Simulation summary

At the DFT-LDA level, CaScSb₂ (I4/mmm, No. 139) (ε_biax = +2.4% in the (001) plane) shows a N(E) within ~0.2 eV of E_F of 0.695 states/eV per atom and a mean in-plane stress (negative in compression) of 2.172 GPa. According to r²SCAN, rock-salt cadmium(II) oxide (+2% biaxial strain in (001), no Poisson relaxation) has a N(E) within ~0.2 eV of E_F of 0.079 states/eV per atom, an energy difference ΔE with respect to the unstrained lattice of 9.644 meV/atom and a mean in-plane stress (negative in compression) of 5.814 GPa.